Task: estimate the r2SCAN ΔSCF on r2SCAN+rVV10 geometries result for a C atom (in C3H8N; bonded to 3 H and N) of the adsorbed product of the step Hf(NEtMe)4 → Hf(NEtMe)3* + NEtMe* on bare Ge(100) slab with p(2×2) dimer buckling (0.78 nm⁻² coverage) (remark: not checked against measurements; the product may have lower forms).
Answer: core-level C 1s binding-energy shift (relative to C bonded to 3 H and N in gaseous Hf(NEtMe)4) -0.57 eV, initial-state part of the C 1s shift (relative to C bonded to 3 H and N in gaseous Hf(NEtMe)4) 0.94 eV and final-state (screening) part of the C 1s shift (relative to C bonded to 3 H and N in gaseous Hf(NEtMe)4) -1.51 eV

Q: What does r2SCAN with HSE06 band edges give for the Mo interstitial in monoclinic HfO2 (space group P2_1/c) (remark: a lower state may be missing; less sure for a partly filled d or f shell; an unsure finite-size correction; the carriers may be the host's own; a charge may not be stable; the host's gap may be too narrow)?
A: The transition level above valence band (+6/+5) is 0.42 eV and the transition level below conduction band (+6/+5) is 5.26 eV.

Task: estimate the r2SCAN+rVV10 result for a surface Ru atom (bonded to 9 Ru, and to C of the adsorbate; level with the adsorbate-free surface's top heavy atom; one of 3 alike) beside reacted HfCp2Me2 (split into C11H13Hf (on Ru) and CH3 (on Ru)) on adsorbate-free Ru (0001) facet (0.99 nm⁻² coverage) (remark: other products may be lower).
Answer: shortest bond length Ru-Ru 2.57 Å, longest bond length Ru-Ru 2.75 Å and bond length Ru-C (to the adsorbate) 2.32 Å

Q: What does r2SCAN give for an O atom (bonded to 1 In, 1 Ga and 1 Zn; 3.55 Å from the defect) at interstitial H (charge -1; as H on metal; nearest metals In at 1.8 Å, In at 1.8 Å, Ga at 2.7 Å, Ga at 3.1 Å and In at 3.2 Å) in InGaZnO4 in the amorphous state (remark: not checked against measurements; a learned potential made the glass; usually not the lowest form at this charge; without the cell's charged background, about 0.2 eV higher per unit of positive charge; with the core hole its sign may differ)?
A: The initial-state O 1s binding-energy shift (relative to its element's mean in the defect-free film) is -0.45 eV and the initial-state O 1s binding-energy shift (relative to the same atom without the defect) is -0.15 eV.

Task: estimate the HSE06 + transition-state theory with a kT/h prefactor result for a Ga dangling bond (backed by three N) near the interface of SiO2 on the polar faces of GaN (0.7 Å into the GaN from interface 1, the Ga face, (0001), of GaN against SiO2, total charge +1, reaction: Ga-H + H on an anion → bare Ga + H2) (remark: one path at one site in one model; an end point may not be fully relaxed; not checked against measurements).
Answer: log10 of the zero-point-corrected forward rate per second (at 125 °C) 7.0 and log10 of the zero-point-corrected forward rate per second (at 400 °C) 9.7

Q: What does PBEsol give for cluster of 2 Ag atoms on Ir(111) (minimum-energy configuration found, non-reacted with the surface) (remark: the same calculation in r2SCAN+rVV10 missed its lab check)?
A: The binding energy per atom against isolated adatoms (positive if bound) is 0.05 eV, the energy to detach one atom as an isolated adatom is 0.10 eV, the energy per atom relative to the bulk metal is 0.18 eV and the binding energy per atom against free atoms (positive if bound) is 2.91 eV.

Task: estimate the HISS result for interstitial H in amorphous In-Ga oxide (In:Ga = 2:1) (180-atom sample no. 4, Fermi level at the conduction band minimum, against ½H2) (remark: a learned potential made the glass; the activation energy is too high, to judge by measurements).
Answer: lowest formation energy plus long-range migration barrier (charge +1) 0.41 eV

Task: estimate the r2SCAN+rVV10//rev-vdW-DF2 result for the reaction Ni(tmeda)Cl2* + SiCl3* → Ni(tmeda)Cl* + SiCl4* on Ni/Si-terminated NiSi(111) (tmeda: tetramethylethylenediamine) (remark: the same calculation in rev-vdW-DF2 missed its lab check; the path may rise further; only an estimate, as no saddle converged).
Answer: activation barrier from the separately adsorbed reactants 0.59 eV

Q: What does transition-state theory on ωB97M-V//r2SCAN+rVV10 give for the reaction Ru(tmm)(CO)3 → Ru(tmm)(CO)2* + CO (Ru(tmm)(CO)3 = tricarbonyl(trimethylenemethane)ruthenium) at a full inhibitor layer of bis(dimethylamino)dimethylsilane (bound by SiMe2(NMe2)2 + H* → SiC4H12N* + C2H7N; 2.0 per nm²) on β-Si3N4(0001) with mixed OH/NH termination (6.0 and 6.0 groups per nm², respectively) (10 Pa gas pressure, 1.50 nm² cell) (remark: not checked against measurements; from a constrained structure, not a true saddle; the final products' energy is unknown; the slab has a lower form; with estimated vibrations)?
A: The log10 of the net rate per site in s⁻¹, ignoring competing reactions (150 °C) is -35.4, the log10 of the net rate per site in s⁻¹, ignoring competing reactions (250 °C) is -28.7 and the log10 of the net rate per site in s⁻¹, ignoring competing reactions (350 °C) is -24.1.

Task: estimate the transition-state theory on r2SCAN+rVV10 result for the reaction [C4H10O3P]* + MoO2Cl2 → Cl* + [C4H10O3P]MoO2Cl* at a full inhibitor layer of butylphosphonic acid (bound by BuPO3H2 → PC4H10O3* + ½ H2; 5.4 per nm²) on bare (111) face of copper (10 Pa gas pressure, 1.48 nm² cell) (remark: not checked against measurements; a chelated product may be lower; a higher saddle may lie on the way; from a constrained structure, not a true saddle; the top may be a constrained point on the way into the layer; with estimated vibrations).
Answer: log10 of the reverse rate constant in s⁻¹ (400 °C) 5.3

Task: estimate the rev-vdW-DF2 result for the reaction CH2C(O)CHC(C)O* → CH2C(O)CHCO* + C* on Co(0001).
Answer: C-C distance in the transition state (breaking bond) 2.03 Å, magnitude of the transition state's imaginary frequency (rigid slab) 355 cm-1, net Bader charge on the adsorbate in the transition state -1.62 e and zero-point correction to the forward barrier -0.07 eV

Task: estimate the r2SCAN+rVV10 result for the reaction C6H11O* + H* → C6H12O at a full inhibitor layer of 3-hexyne (bound by hexyne + H* → C6H11*; 2.8 per nm²) on native copper oxide modeled as Cu2O(100) with 5.6 bridging OH nm⁻² (A = 1.43 nm² per cell).
Answer: Bader charge of the reacting H atom at the transition state 0.64 e

Task: estimate the r2SCAN-D4//ωB97X-D3(BJ) result for the reactant complex of the gas-phase abstraction Ru(EtCp)(dmpd) + H → Ru(cyclo[C(CH2CH2)CHCHCHCH])(dmpd) + H2 (doublet; dmpd: 2,4-dimethylpentadienyl) (remark: not checked against measurements).
Answer: enthalpy at 298 K relative to the separated reactants -87.0 kJ/mol

Q: What does LAK on r2SCAN geometries give for a Zn atom (bonded to 4 O; 2.57 Å from the defect) at an O vacancy holding one H (charge +1; as H on metal; the missing O was bonded to 1 In and 3 Zn; nearest metals Zn at 1.7 Å, In at 2.1 Å, Zn at 2.2 Å, Zn at 2.5 Å and Zn at 3.1 Å) in amorphous In-Zn oxide (In:Zn = 1:3) (remark: such values missed their lab check; a learned potential made the glass; the sign means little, as η is near 1)?
A: The quadrupole coupling C_Q of ⁶⁷Zn is 19.3 MHz.

Task: estimate the transition-state theory on r2SCAN+rVV10 (no better than guessing on published processes) result for the initial uptake of HfCl4 after the inhibitor pyrrole (100 Pa; a layer with a one-molecule gap in each cell wherever it stays) on bare Cu(111) versus amorphous SiO2 with 4.1 OH per nm² (precursor at 10 Pa) (remark: this method missed its lab check on sticking probabilities; first steps on ideal surfaces, not a film's selectivity; one patch of a glass that a learned potential made; the limits are for a further step that takes 1 s or no time; the slab has a lower form; this approach missed its lab check on selectivity; uptake on Cu(111) is rough; uptake on SiO2 is rough).
Answer: lower limit of log10 of the uptake rate on Cu(111) over that on SiO2 (350 °C) -2.3 and upper limit of log10 of the uptake rate on Cu(111) over that on SiO2 (350 °C) 0.0

Q: What does r2SCAN+rVV10 give for the band of the antisymmetric Ge-H stretch of GeH3 bonded to Si (4 modes per cell) at the reacting site after the step Ge2H6(g) → GeH3* + GeH3* (at the two atoms of one dimer (bare Si and bare Si)) on otherwise H-covered Si(001)-2×1 (2.4 nm² cell) (remark: not checked against measurements; this method's intensities are noisy on Si and Ge, and weak ones by twofold or more; the product may have lower forms)?
A: The infrared intensity (per cell, field normal to the surface) is 17 km/mol.

Task: estimate the transition-state theory on optB88-vdW//r2SCAN+rVV10 result for the reaction GeH4 → GeH3* + H* (with the H going to the surface's O, opening one of the surface's Si-O bonds) on dehydrated surface of amorphous SiO2 bearing strained, exposed Si centers and 1.4 free OH groups per square nanometer (10 Pa gas pressure, 1.45 nm² cell) (remark: r2SCAN+rVV10 missed its lab check on sticking probabilities; one patch of a glass that a learned potential made; the slab has a lower form).
Answer: log10 of the net rate per site in s⁻¹, ignoring competing reactions (150 °C) -9.0, log10 of the net rate per site in s⁻¹, ignoring competing reactions (250 °C) -6.9, log10 of the net rate per site in s⁻¹, ignoring competing reactions (350 °C) -5.4 and log10 of the net rate per site in s⁻¹, ignoring competing reactions (450 °C) -4.5

Q: What does HSE06 ΔSCF on r2SCAN+rVV10 geometries give for a C atom (in C5H5; bonded to H and 2 C, and to Al of the surface) of reacted ZrCp(NMe2)3 (split into C6H18N3Zr (on Al and O) and C5H5 (on Al)) on pristine α-Al2O3(0001) (0.73 nm⁻² coverage) (remark: not checked against measurements; other products may be lower)?
A: The core-level C 1s binding-energy shift (relative to C bonded to H, 2 C and Zr in gaseous ZrCp(NMe2)3) is -1.71 eV.

Q: What does RPBE give for CaCu5-type LaCu5 (remark: not checked against measurements)?
A: The ballistic conductance per area (across the (0001) plane) is 0.897 ×10¹⁵ S/m², the ballistic conductance per area (across the (10-10) plane) is 0.558 ×10¹⁵ S/m², the ballistic conductance per area (across the (11-20) plane) is 0.572 ×10¹⁵ S/m², the ballistic conductance per area (across the (10-11) plane) is 0.817 ×10¹⁵ S/m² and the ballistic conductance per area (mean over all planes) is 0.717 ×10¹⁵ S/m².

Task: estimate the ωB97M-V with measured sublimation enthalpies and rev-vdW-DF2's formation energy of the solid result for the reaction 1/2 [CoCl2]2(g) + 3 SiH4(g) → CoSi2(s) + SiCl2(g) + 6 H2(g) (remark: this method missed its lab check).
Answer: reaction enthalpy at 298 K -2.12 eV

Q: What does RPBE//r2SCAN+rVV10 give for the reaction SnCl* + F* + SiCl4(g) → SnCl2* + SiFCl3(g) at a top Sn atom (originally bonded to 5 O and 1 F) on surface-fluorinated rutile-type SnO2(110) with an areal F density of 9.3 nm⁻² (surface area of 1.29 nm² per cell) (remark: not checked against measurements; a state may be metastable; sensitive to the slab's thickness)?
A: The reaction energy of the ligand's uptake is 1.52 eV.

Q: What does r2SCAN give for MoSi2 (space group I4/mmm) (C11b phase, pure shear stress on the (013) plane in the [100] direction)?
A: The strain energy (at 1.4% shear strain) is 1.7 meV/atom, the strain energy (at 3.5% shear strain) is 10.7 meV/atom, the strain energy (at 7% shear strain) is 42.2 meV/atom, the strain energy (at 10.5% shear strain) is 93.2 meV/atom, the strain energy (at 14% shear strain) is 161.1 meV/atom and the strain energy (at 17.5% shear strain) is 241.9 meV/atom.

Q: What does a collision-limit estimate on ωB97M-V//PBE0-D3(BJ) give for the gas-phase reaction GeCl3(iPr-amd) → GeCl3 + iPr-amd (iPr-amd: N,N'-diisopropylacetamidinato) (remark: not checked against measurements)?
A: The log10 of an upper bound on the high-pressure rate constant in s⁻¹ (200 °C) is -14.3, the log10 of an upper bound on the high-pressure rate constant in s⁻¹ (300 °C) is -8.2 and the log10 of an upper bound on the high-pressure rate constant in s⁻¹ (400 °C) is -3.8.

Q: What does HSE06 on r2SCAN geometries give for an In atom (bonded to 6 O; 3.61 Å from the defect) at interstitial H (charge +1; as a hydroxyl; nearest metals Ga at 2.3 Å, Zn at 2.4 Å, Ga at 2.8 Å, In at 3.1 Å and Zn at 3.2 Å) in amorphous InGaZnO_x (In/Ga/Zn molar ratio 4/2/3) (remark: such values missed their lab check, which had only other elements; a learned potential made the glass)?
A: The quadrupole coupling C_Q of ¹¹⁵In is 132 MHz.

Task: estimate the ωB97X-D3(BJ) result for gaseous Ni(OH)(acac)⁺ (doublet, cation of: (acetylacetonato)(hydroxo)nickel) (remark: a ground state's spin is unsure).
Answer: Hirshfeld charge on the Ni atom 0.51 e, Hirshfeld charge on the hydroxo ligand -0.13 e, Hirshfeld charge on the acetylacetonato ligand 0.63 e, Hirshfeld spin population on the Ni atom 1.58, Hirshfeld spin population on the hydroxo ligand 0.32 and Hirshfeld spin population on the acetylacetonato ligand -0.89

Q: What does r2SCAN give for a Ga atom (bonded to 4 O; 2.53 Å from the defect) at interstitial H (charge -1; as a hydroxyl; nearest metals Ga at 2.5 Å, Ga at 2.6 Å, Ga at 2.6 Å, In at 2.7 Å and Ga at 3.4 Å) in amorphous InGaZnO_x (In/Ga/Zn molar ratio 1/2/1) (remark: such values missed their lab check; a learned potential made the glass; metals trap two of the electrons, and in HSE06 such forms are almost never as stable as charge +1; includes a lasting rearrangement of the glass)?
A: The quadrupole coupling C_Q of ⁷¹Ga is -16.1 MHz and the field-gradient asymmetry η is 0.44.

Task: estimate the r2SCAN+rVV10 result for antipolar orthorhombic (Pbca) ZrO2 with Fe on 6.25% of the cation sites and compensating vacancies on 1.56% of the O sites (stress-free, one quasi-random Zr30Fe2O63 cell) (remark: not checked against measurements).
Answer: calculated band gap (counting any defect levels) 2.00 eV

Q: What does r2SCAN+rVV10 give for t-phase HfO2 (space group P42/nmc) with 12.5 cation% In and 12.5 cation% Nb (fully relaxed, single Hf24In4Nb4O64 SQS) (remark: the tetragonal cell is distorted, and is tetragonal only on average)?
A: The effective coordination number of O is 3.1 and the mean bond length of O is 2.105 Å.

Task: estimate the ωB97M-V/C-PCM//B3LYP-D4 result for H3O⁺-mediated Ta–O bond hydrolysis in TaO(OH)2–OTaO(OH)2 (Ta2O5 cluster model) in aqueous solution (explicit solvation by 2 extra waters, 1 molar etchant, hydrolytic mechanism) (remark: this method missed its lab check; the change with temperature is unreliable; the metal has fewer neighbors than in many solids, so may react far more easily than its film; the metal may hold too few waters; ωB97M-V's barriers on metals are below measured ones; forms with a further bridge, which can be much lower, were left out).
Answer: log10 of the Eyring rate per bond in s⁻¹ (80 °C, 1 mol/L of etchant) -0.9 and log10 of the Eyring rate per bond in s⁻¹ (160 °C, 1 mol/L of etchant) 1.5

Task: estimate the ωB97X-D3(BJ) result for gaseous AlH2F⁻ (doublet, anion of: fluorodihydridoaluminium).
Answer: Al-H distance (center to ligand) 1.636 Å, Al-F distance 1.726 Å, F-Al-H angle 109 degrees and H-Al-H angle 112 degrees

Q: What does r2SCAN+rVV10//rev-vdW-DF2 give for AlF3 adsorbed on Al-terminated RuAl(100) (remark: the same calculation in rev-vdW-DF2 missed its lab check)?
A: The adsorption energy (negative if bound) is -3.03 eV and the formation energy (against Al(s), HF(g) and H2(g)) is -6.82 eV.

Q: What does PBEsol give for a foreign Ag atom on the (111) crystal face of Pt (space group Fm-3m) (silver adatom in a threefold fcc hollow of the terrace, coverage of one atom per 8.3 Å of step, on unreconstructed vicinal (332) with terraces of width 12.8 Å and close-packed B steps exposing triangular microfacets)?
A: The height above the unrelaxed terrace is 2.13 Å and the shortest Ag-Pt distance is 2.68 Å.